First-principles data

compound & space group & functional & remark & ΔH_mix relative to Si3N4 (Fd-3m) and Ge3N4 (Fd-3m) [meV/atom] \\
\hline
SiGe5N8 & R-3m & PBE+D3(BJ) & doubtful: it includes the strain energy of another functional's geometry & 3.497 \\